At the r2SCAN meta-GGA level, orthorhombic Er2Ir2In intermetallic [Immm] shows a heat of formation of -0.90 eV per atom. At the r2SCAN meta-GGA level, HfTiPd6 [P63/mmc] shows a rigidity modulus of 90 GPa and a Young's modulus of elasticity of 234 GPa. At the r2SCAN meta-GGA level, the (102) surface of tetragonal PrIrAl6 intermetallic [P4/mmm] shows a specific surface energy of 1.22 J/m². At the r2SCAN meta-GGA level, tetragonal cerium iron silicide CeFeSi [P4/nmm] shows a B0 of 58 GPa.